DD-RSH-CAM with spin-orbit coupling gives BeCdSi2As4 [I-4] a theoretical DD-RSH-CAM Eg(min. direct) − Eg(fundamental) of 0.04 eV.
DD-RSH-CAM with spin-orbit coupling predicts that BeCdGe2As4 [I-4, tetragonal] has a theoretical DD-RSH-CAM Eg(min. direct) − Eg(fundamental) of 0.12 eV.
DD-RSH-CAM with spin-orbit coupling gives calcium gallate [C2, monoclinic] a theoretical DD-RSH-CAM Eg(min. direct) − Eg(fundamental) of 0.00 eV.
DD-RSH-CAM with spin-orbit coupling predicts that HgSH [P21/c, monoclinic] has a theoretical DD-RSH-CAM Eg(min. direct) − Eg(fundamental) of 0.26 eV.
DD-RSH-CAM with spin-orbit coupling predicts that Ba2CdS3 [Pnma, orthorhombic] has a theoretical DD-RSH-CAM Eg(min. direct) − Eg(fundamental) of 0.00 eV.
DD-RSH-CAM with spin-orbit coupling gives ordered Mg0.75Hg0.25Te [P-43m, cubic] a theoretical DD-RSH-CAM Eg(min. direct) − Eg(fundamental) of 0.00 eV.